Calculated properties

freestanding (110)-oriented rutile TiO$_2$ (P42/mnm) film 4 cation layers thick, uncapped, biaxial strain: -2%
functional: LDA on r2SCAN+rVV10 geometries
remark: not checked against measurements; these methods wrongly put other TiO2 phases below rutile
energy relative to the bulk rutile (P42/mnm) phase without strain: 210.7 meV per cation
energy of the equally strained crystal that it was cut from relative to the bulk rutile (P42/mnm) phase without strain: 5 meV per cation

Be-doped wurtzite ZnO with Be on 8.33% of cation sites, (0001) growth plane, +2% biaxial strain, disorder represented by a single quasi-random Zn$_{44}$Be$_4$O$_{48}$ supercell
functional: DFT-PBEsol
remark: not checked against measurements
lattice constant a: 3.245 Å
c-axis lattice parameter: 5.038 Å

4H-SiC, Na substitutional on Si, 4H, Si(k) site, neutral charge state, 3 unpaired electrons, defect concentration 1×10²⁰ cm⁻³, directionally averaged
functional: r2SCAN + T-matrix and Boltzmann transport
remark: this method missed its lab check; leaves out scattering by the defect's spin or reorientation; the change in the bonds probably reaches beyond the atoms calculated
lattice contribution to the thermal conductivity at 200 K: 292 W m⁻¹ K⁻¹
lattice contribution to the thermal conductivity at 400 K: 132 W m⁻¹ K⁻¹
lattice contribution to the thermal conductivity at 600 K: 90.4 W m⁻¹ K⁻¹

atomic chlorine adsorbed as a layer on Si-terminated Mo$_5$Si$_3$(110), surface cell area 1.01 nm²
functional: harmonic free energies on RPBE//rev-vdW-DF2
remark: not checked against measurements; rough, and ignores reactions
equilibrium θ under Cl$_2$ (10 Pa, 200 °C): 7.0 per nm²
equilibrium θ under Cl$_2$ (10 Pa, 300 °C): 7.0 per nm²
equilibrium θ under Cl$_2$ (10 Pa, 400 °C): 7.0 per nm²

AlN (space group P6$_3$mc, hexagonal), ordered alloy with Ga on 1 of 2 Al sites, wurtzite, charge-neutral AlGaN$_2$ cell, space group P3m1, Ga occupying entire (0001) planes, (10$\bar{1}$0)[$\bar{1}$2$\bar{1}$0] shear with all other stress components relaxed
functional: DFT-r2SCAN
strain along the plane normal under 21% shear: 2.6 %
strain along the plane normal under 24.5% shear: 3.2 %
strain along the plane normal under 28% shear: 3.7 %
strain along the plane normal under 31.5% shear: 4.1 %

gas-phase dissociative electron attachment e⁻ + tBuSH → (CH3)2CSH⁻ + CH3, parent molecule: tert-butanethiol
functional: PBE0-D3(BJ)//ωB97X-D3(BJ)
remark: not checked against measurements
thermochemical threshold E$_{th}$(0 K): 2.86 eV

TiAlN$_2$ (space group I4$_1$/amd, tetragonal), F trapped at a vacancy of N, F next to 3 Al and 3 Ti, including the vacancy's formation, F taken from HF with release of H2, removed N referred to the pure element
functional: DFT-r2SCAN
remark: not checked against measurements
solution energy E$_{sol}$ excluding zero-point energy: 3.01 eV
solution energy E$_{sol}$ including zero-point energy: 2.95 eV

clean Ru(0001), RuO4 adsorbed on a full inhibitor layer of trimethylamine (bound by NMe3 → C3H8N* + ½ H2; 3.2 per nm²), 1.57 nm² supercell
functional: transition-state theory on optB88-vdW//r2SCAN+rVV10
remark: not checked against measurements; with estimated vibrations
molecular desorption activation energy from the local Arrhenius slope at 250 °C: 3.88 eV
log10 of the molecular desorption rate constant in s⁻¹ at 150 °C: -28.6
log10 of the molecular desorption rate constant in s⁻¹ at 250 °C: -19.7
log10 of the molecular desorption rate constant in s⁻¹ at 350 °C: -13.7

amorphous In$_2$O$_3$, O atom (bonded to 3 In; to 4 In without the defect; 1.56 Å from the defect) at interstitial H (charge -1; as a hydroxyl; nearest metals In at 2.4 Å, In at 2.5 Å, In at 2.6 Å, In at 2.8 Å and In at 3.1 Å)
functional: HSE06 on r2SCAN geometries
remark: such values missed their lab check; a learned potential made the glass; the structure isn't a minimum in HSE06; metals trap two of the electrons, and in HSE06 such forms are almost never as stable as charge +1; includes a lasting rearrangement of the glass
¹⁷O quadrupole coupling constant (C_Q): 3.08 MHz

HF + SiF(NH$_2$)$_2$(NHSiH$_3$) reaction yielding SiH$_3$(NH$_2$) + SiF$_2$(NH$_2$)$_2$ in water, un-ionized molecules at 1 M in pure water, without explicit solvation
functional: ωB97M-V/C-PCM//B3LYP-D4
remark: checked against only a few measurements
ΔG$_{rxn}$ at 25 °C: -78.3 kJ/mol

tetragonal (P42/nmc) HfO2, clamped to the polar phase's (101) plane at +2% biaxial strain, in its own lowest orientation
functional: r2SCAN+rVV10
remark: not checked against measurements; the tetragonal cell is distorted, and is tetragonal only on average
short lattice constant of the pseudocubic cell: 5.041 Å
intermediate axis length of the pseudocubic unit cell: 5.119 Å
largest pseudocubic lattice parameter: 5.180 Å

HfZrO$_4$ (space group Pc, monoclinic), Sb substitutional on Hf, chemically ordered alloy, most stable configuration at every charge state
functional: DD-r2SCAN
remark: not checked against measurements
minimum principal component of the elastic dipole tensor, charge state +1, Fermi level at the valence band maximum (positive for expansion): -5.0 eV
intermediate principal double-force moment of the defect (elastic dipole, positive = expansive), charge +1, Fermi level at the top of the valence band: 0.4 eV
elastic dipole tensor, max. principal value (q = +1, E$_F$ at VBM, > 0 for expansion): 7.7 eV